Calculated properties

Mg4ZnO5 (space group C2/m) by ensemble Monte Carlo (on r²SCAN's valleys corrected by HSE06) -> maximum of the electron velocity–field curve 2.42 10⁷ cm/s, field E at which electron vd reaches 90% of v_max 560 kV/cm, Monte Carlo electron mobility along the field 250 cm²/(V s), average carrier energy for electrons under a 300 kV/cm applied field 0.081 eV, electron ⟨v⟩ over the first 50 nm travelled at F = 300 kV/cm 1.60 10⁷ cm/s, electron vd (300 kV/cm) 1.64 10⁷ cm/s